1. bare Si(100) p(2×2) surface with tilted dimers, N atom (bonded to 2 H and C, and to Si of the surface) of intact adsorbed EtNH2, coverage 0.85 × 10¹⁴ cm⁻²: r2SCAN ΔSCF on r2SCAN+rVV10 geometries E_B(N 1s) (adsorbate-free surface E_vac = 0, calibrated to one experimental line) 406.44 eV
2. the first transition state in the aqueous cleavage of the Ga-As bond of Ga(OH)2(H2O)-AsH2 (a cluster model of GaAs) by HF, 6 further explicit waters, etchant at 1 mol/L, a path on which the metal first binds the new group; at this point: Ga-F forms: ωB97M-V/SMD//B3LYP-D4 Ga(central)–As(leaving) Wiberg index 0.98, central Ga atomic charge (IAO) 1.05 e, IAO charge q(As) of the leaving atom -0.12 e, WBI of the forming Ga–F bond 0.20
3. Si52N56H16 supercell representing Si-rich amorphous SiN:H with 13 at% H, one HF molecule, most favorable site in one cell, center to nearest glass atom 2.36 Å before insertion, shortest contact after insertion 1.64 Å for H–N: r2SCAN+rVV10 (remark: not checked against measurements; the glass is a bond-switching model; for the intact gas, which may also react with the glass) solution energy (relative to the free gas, negative if bound) -0.55 eV, E_sol(with ZPE) − E_sol(without ZPE) 0.07 eV
4. amorphous In-Zn oxide (In:Zn = 1:5), Zn atom (bonded to 4 O; 2.82 Å from the defect) at interstitial H (charge +1; as a hydroxyl; nearest metals Zn at 2.4 Å, Zn at 2.4 Å, Zn at 2.5 Å, Zn at 2.8 Å and Zn at 2.8 Å): HSE06 on r2SCAN geometries (remark: such values missed their lab check; a learned potential made the glass) electric quadrupole interaction constant C_Q(⁶⁷Zn) -17.0 MHz
5. monoclinic gallium oxide, Ta_Ga center, Ga sublattice position coordinated by 6 O atoms, mean separation 2.00 Å, total spin magnetization 0 μB (charge state +2), 1 μB (charge state +1): DD-r2SCAN (remark: the host also self-traps holes; such barriers missed their lab check, and real ones can be far lower) Marcus-theory energy barrier to hole capture, initial charge +1 2.44 eV
6. tungsten diselenide (WSe2), selenium recoil atom, 2H, atom with 3 W neighbours, 150-atom supercell, 0 K, lattice constants from r2SCAN+rVV10, PKA direction ≈3° from [0001], 47° from the direction to a bonded neighbour, path passing 0.2 Å from the Se atom 3.3 Å along it: r2SCAN molecular dynamics maximum PKA displacement at a recoil energy of 39.1 eV 2.51 angstrom, maximum PKA displacement at a recoil energy of 42.8 eV 2.65 angstrom
7. Ga vacancy-H complex in the near-interface region of Al2O3 on (0001) GaN, in the GaN, 0.8 Å away from interface 1 with Al2O3, gallium face (0001): r2SCAN meta-GGA (remark: one site in one model; includes a wider rearrangement of the stack; the same calculation in HSE06 missed its lab check) ε(+4/+3) − E_VBM, GaN 0.20 eV, ε(+3/+2) − E_VBM, GaN 0.70 eV, ε(+2/-1) − E_VBM, GaN 0.79 eV
8. C_O-H complex near the a-Al2O3/a-InGa3Zn2O8 interface, 1.8 Å into the a-InGa3Zn2O8 from interface 1: TASK (remark: one site in one model; a metastable level in HSE06; includes a wider rearrangement of the stack; its depth differs with its charge; the same calculation in HSE06 missed its lab check) ε(+2/+1) − E_VBM, a-InGa3Zn2O8 1.14 eV
9. wurtzite gallium nitride, Al_Ga–Ca_Ga pair, in the q = -1 charge state: r2SCAN meta-GGA Bader effective charge of an individual Ga atom at a distance of 4.8 Å from the defect center 1.61 e
10. dicobalt hexacarbonyl tert-butylacetylene adsorbed on bare rutile TiO2(110), adsorbed without dissociation, 0.65/nm²: r2SCAN+rVV10 total Bader charge summed over the adsorbate atoms, net of nuclear charge 0.03 e, vacuum energy level shift on adsorption -1.06 eV
11. molybdenum (Mo) (Im-3m), decohesion at a (100) layer of calcium atoms substituting for molybdenum, Γ_Ca = 2.52 nm⁻² (1 per 4 primitive 2D cells), cell charge q = 0, cleaved between atomic planes spaced by 1.58 Å: r2SCAN meta-GGA (remark: not checked against measurements; r2SCAN probably overstates the clean faces' magnetism) relaxed cleavage energy (sum over both faces) 4.96 J/m^2
12. C (Fd-3m), Be on C's site, charge +1, spin 3/2, about Td symmetry, nucleus: C with 4 C at 1.53 to 1.54 Å, 5.05 Å from the atom with the most spin, mean of 12 alike: r2SCAN on HSE06 geometries (remark: in a test radical the isotropic part was over 25% off the all-electron value) isotropic ¹³C hyperfine coupling constant 0.66 MHz, axial component b of the carbon-13 hyperfine tensor (A∥ = a + 2b) 0.56 MHz
13. subsurface H interstitial in TiN(100), H coverage of 1.4 atoms/nm², most favorable site 2.15 to 4.3 Å beneath the surface: rev-vdW-DF2 (remark: this method missed its lab check on pure metals; reference state: run without spin, though it may be magnetic) relative energy vs. surface H 2.03 eV
14. CFCCHC(CF2)O* → CF2CCHCCF* + O*, Al/Cu-terminated θ-CuAl2(101): r2SCAN+rVV10//rev-vdW-DF2 (remark: not checked against measurements; the surface itself rearranges) reaction energy E_rxn, non-interacting separate adsorbates -1.20 eV
15. CHCCHCHCHO adsorbed on Pt(111): RPBE//rev-vdW-DF2 (remark: the same calculation in rev-vdW-DF2 missed its lab check) chemisorption or physisorption energy (negative if bound) -1.43 eV, formation energy taking CH4(g), H2O(g) and H2(g) as reference states 8.07 eV
16. amorphous In-Ga-Zn-O (In:Ga:Zn = 4:2:3), H atom (neighbours Zn at 1.58 Å (which has 3 O), Ga at 1.79 Å (4 O); nearest O at 2.39 and 2.56 Å) at an O vacancy with one H 3.1 Å away (charge 0; as H on metal; the missing O was bonded to 1 In, 1 Ga and 2 Zn; the metals nearest to the vacant site are Zn at 1.9 Å, In at 2.2 Å, In at 2.4 Å, Ga at 2.7 Å and Ga at 3.4 Å): HSE06 on r2SCAN geometries (remark: a learned potential made the glass; it may ionize in a larger cell; this form is never the stable one in HSE06) s-projected atomic spin population (PAW sphere) 0.004 electrons
17. amorphous In-Ga-Zn-O (In:Ga:Zn = 3:2:1), O atom (bonded to 2 In, 1 Ga and 1 Zn; 3.24 Å from the defect) at interstitial H (charge -1; as H on metal; nearest metals In at 1.8 Å, In at 1.9 Å, Ga at 2.9 Å, Ga at 3.0 Å and Ga at 3.1 Å): r2SCAN meta-GGA (remark: not checked against measurements; a learned potential made the glass; usually not the lowest form at this charge; includes a lasting rearrangement of the glass; without the cell's charged background, about 0.2 eV higher per unit of positive charge; with the core hole its sign may differ) O 1s binding energy shift without final-state effects, relative to the O average in the defect-free film 0.40 eV, O 1s binding energy shift in the initial-state approximation, relative to the same atom without the defect 0.01 eV
18. β-Si3N4(0001) slab terminated by 6.0 NH2 and 6.0 NH per square nanometer of surface, Co atom (in C2CoNO3; bonded to N and 2 C, and to N of the surface) of the adsorbed product of the step Co(CO)3(NO) → Co(CO)2(NO)* + CO, coverage 0.67 × 10¹⁴ cm⁻²: r2SCAN ΔSCF on r2SCAN+rVV10 geometries (remark: not checked against measurements; the product may have lower forms; less sure for a transition metal in a compound) initial-state contribution to the Co 2p3/2 XPS shift relative to Co bonded to N and 3 C in the isolated Co(CO)3(NO) molecule -2.22 eV
19. BH3* + Cl* → BH2* + HCl* on Ir(111) predosed to 7.8 Cl per nm², periodic surface cell of 1.03 square nanometres: harmonic transition-state theory on optB88-vdW//rev-vdW-DF2 (remark: the same calculation in rev-vdW-DF2 missed its lab check on clean surfaces' barriers; the layer rearranges into a higher form than its reference, and a lower one may exist; the search may have missed a lower arrangement of the layer; further bonds break past the saddle) log10 of the site-normalized forward rate constant in s⁻¹ at unit coverages, 200 °C 3.6, log10 of the site-normalized forward rate constant in s⁻¹ at unit coverages, 300 °C 5.2, log10 of the site-normalized forward rate constant in s⁻¹ at unit coverages, 400 °C 6.4
20. Br at the coincidence interface of Cu(111) with Ru(0001), one solute atom per 0.72 nm², matched at 13:12 surface cells, rotated by 16.1°, Ru strained by -2.7% and -2.7%: r2SCAN meta-GGA (remark: this method missed its lab check; an idealized interface, with no sites tried inside the Ru; the conductor would break within itself first) Rice-Wang ΔW_sep per solute, solute retained on the cleaved Ru surface (< 0 embrittling) -4.06 eV, change in ideal work of separation per area, solute remaining on the Ru surface -0.90 J/m^2
21. the reaction Ti(C6H6)* → Ti* + C6H6* on Si/Ti-terminated C54-TiSi2(131) (axes a < b < c): rev-vdW-DF2 (remark: this method missed its lab check; a much lower path may exist; only an estimate, as no saddle converged) E_a from the adsorbed reactant 1.67 eV
22. alpha-Al2O3 (R-3c), C on O's site next to Y on Al's site, charge +3, spin 1/2, about C1 symmetry, nucleus: O with 4 Al at 1.84 to 1.96 Å, 2.52 Å from the atom with the most spin: PBEsol on HSE06 geometries a_iso(¹⁷O) -12.4 MHz, ¹⁷O dipolar hyperfine coupling T (A∥ = a_iso + 2T) -6.66 MHz, atomic spin population (Voronoi partitioning) 0.040 electrons
23. grain boundary diffusion of Ta along the Σ5 (310)[001] symmetric tilt grain boundary in fcc Rh: RPBE (remark: the same calculation in r2SCAN missed its lab check) migration energy of the substitutional tantalum–rhodium vacancy complex along [001] 1.05 eV, migration energy of the substitutional tantalum–rhodium vacancy complex along [1-30] 1.20 eV, E_m^[001] (Ta interstitial/interstitialcy) 0.56 eV, E_m^[1-30] (Ta interstitial/interstitialcy) 0.69 eV
24. thermal ALD of Ti5Si3 on Si/Ti-terminated Ti5Si3(0001) from TiCpCl3, then Si2H6, doses: 10 Pa for 2 s then 100 Pa for 10 s, with 5 s purges: a mean-field microkinetic model on RPBE//rev-vdW-DF2 (worse than guessing on published processes) (remark: this model missed its lab check; the model has no sink for the precursor's carbon, so any that stays limits growth; no growth of Ti5Si3, with solid SiC favoured; that may be false, as this functional puts deposition too far uphill) net growth per cycle (GPC) of Si at 400 °C 0.00 atoms/nm², net growth per cycle (GPC) of Ti at 400 °C 0.00 atoms/nm²
25. hydroxylated m-ZrO2(-111) slab with 4.5 bridge-bonded OH per nm² of surface, surface O atom (bonded to 2 H and Zr; donating an H bond to I; 1.0 Å above the adsorbate-free surface's top heavy atom) beside reacted HI (split into I (on Zr) and H (on O)), coverage 0.75 × 10¹⁴ cm⁻²: r2SCAN ΔSCF on r2SCAN+rVV10 geometries (remark: its lab check passed, but had no case like this; other products may be lower) E_B(O 1s) (adsorbate-free surface E_vac = 0, calibrated to one experimental line) 538.30 eV, binding energy offset of the oxygen 1s photoemission peak from the substrate's own peak 3.64 eV, initial-state part of BE(O 1s) − BE(substrate O 1s) 1.78 eV, O 1s core-level shift from the substrate line (final-state part only) 1.86 eV
26. (21-30) 180° domain wall in wurtzite CuBr, an IDB* broken by a kink at every 2.5 cells, which steps forward by shifting these kinks along, with both directions across the polar axis strained by -3%: r2SCAN+rVV10 (remark: not checked against measurements) polarization jump across the domain wall 69.3 μC/cm2
27. amorphous In-Ga oxide (In:Ga = 1:1), O atom (bonded to 2 In and 1 Ga; 3.41 Å from the defect) at interstitial H (charge -1; as a hydroxyl; nearest metals Ga at 2.3 Å, Ga at 2.6 Å, In at 2.6 Å, Ga at 2.7 Å and In at 2.7 Å): r2SCAN meta-GGA (remark: such values missed their lab check; a learned potential made the glass; metals trap two of the electrons, and in HSE06 such forms are almost never as stable as charge +1; includes a lasting rearrangement of the glass) nuclear quadrupole coupling constant C_Q of ¹⁷O 3.05 MHz, asymmetry parameter η of the electric field gradient tensor 0.64
28. antiparallel bilayer of GaSe-type AlSe on PtSe2 sliding from AbC AccA to AbC BaaB stacking, sites labeled bottom to top, uppercase for anions and lowercase for cations, strained to the same lattice parameter: rev-vdW-DF2 (remark: not checked against measurements) in-plane lattice constant 3.734 angstrom, change in the electrostatic potential offset (upper vacuum plateau minus lower) -89.9 mV, switchable 2D polarisation (half the magnitude of the change in vertical dipole per unit area) 0.398 pC/m
29. amorphous InGaO_x (In/Ga = 1/5), O atom (neighbours Ga at 1.91 Å (which has 5 O), Ga at 2.02 Å (5 O), In at 2.05 Å (6 O), In at 2.23 Å (6 O)), pristine, quenched model 3, 1 eV broadening, energies calibrated against the measured ZnO peak: LAK with a full core hole on r2SCAN geometries (remark: such values missed their lab check; a learned potential made the glass) leading-edge position of the O K-edge XAS at σ_abs = 0.25 Mb 532.51 eV, O K-edge XAS intensity-weighted average energy (IWAE, 528–548 eV) 538.86 eV, energy position of peak 1 of 3 in the O K-edge X-ray absorption near-edge structure 534.4 eV, energy position of oxygen K-edge XANES peak 2 of 3 537.7 eV, energy position of peak 3 of 3 in the O K-edge absorption spectrum 539.9 eV
30. amorphous In-Ga-Zn-O (In:Ga:Zn = 1:2:1), O atom (bonded to 1 In and 2 Ga; 3.23 Å from the defect) at an O vacancy holding one H (charge +1; as H on metal; the missing O was bonded to 1 In, 1 Ga and 1 Zn; nearest metals Ga at 1.8 Å, Zn at 2.3 Å, In at 2.6 Å, Ga at 3.2 Å and Zn at 3.3 Å): HSE06 on r2SCAN geometries (remark: such values missed their lab check; a learned potential made the glass) nuclear quadrupole coupling constant C_Q of ¹⁷O 6.46 MHz
31. ZB gallium arsenide, Ru_i center, spin magnetic moments of 0 and 1 μB in charge states +2 and +1, respectively: HISS + one-dimensional multiphonon theory with HSE06 coupling (remark: other routes probably dominate; such values missed their lab check badly, and real capture can be far faster) direct MPE hole capture cross section at 300 K (initial charge +1) 6.6e-19 cm²
32. intermetallic RuTi (Pm-3m), migration of the N interstitial: RPBE + harmonic transition-state theory on rescaled r2SCAN geometries and vibrations (remark: not checked against measurements) log₁₀ D (D in m²/s) at 100 °C -31.0, log₁₀ D (D in m²/s) at 400 °C -20.0, log₁₀ D (D in m²/s) at 800 °C -15.0, activation energy for diffusion from the Arrhenius slope at 400 °C 1.81 eV, log₁₀[D₀/(m² s⁻¹)] at 400 °C -6.5